Calculated properties

r²SCAN predicts that a Si interstitial in α-quartz SiO$_2$ (charge +2, C1 symmetry, atom: the defect's Si, with 2 O as neighbours) (remark: further local modes may be missing) has an Einstein frequency along the stiffest axis (all other atoms fixed) of 572 cm-1, an Einstein wavenumber along the intermediate principal axis (all other atoms fixed) of 328 cm-1 and an Einstein-oscillator wavenumber ν̃_E for one atom vibrating along its axis of smallest force constant in an otherwise rigid lattice of 166 cm-1.
r²SCAN gives an H atom (neighbours Zn at 1.64 Å (which has 3 O), In at 2.06 Å (4 O); nearest O at 2.71 and 2.75 Å) at an O vacancy holding one H (charge +1; as H on metal; the missing O was bonded to 1 In, 1 Ga and 2 Zn; nearest metals Zn at 1.8 Å, In at 2.2 Å, Zn at 2.3 Å, Zn at 3.0 Å and Ga at 3.1 Å) in amorphous InGaZnO$_4$ quenched at 3 K/ps (remark: such values missed their lab check, which had only other elements; a learned potential made the glass) an electric quadrupole coupling constant C_Q of the ²H nucleus of 0.050 MHz and a quadrupole asymmetry parameter η of 0.51.